At the r²SCAN level, the face-centered cubic Al(111) surface (9.3 Å film) shows a density of states within about 0.2 eV of the Fermi level of 0.457 states/eV per atom. At the PW91 level, WC-type TaN shows a density of states within about 0.2 eV of the Fermi level of 0.034 states/eV per atom.